Computed values

compound & symmetry & case & theory & calculated widest gap near the Fermi level [eV] & calculated gap between filled and empty levels [eV] \\
\hline
Ga3Al3P2As4 & Pmm2 & germanium on the gallium site (next to 3 As and 1 P), 1-in-6 replacement & HSE06 hybrid DFT & 1.415 & 0.000 \\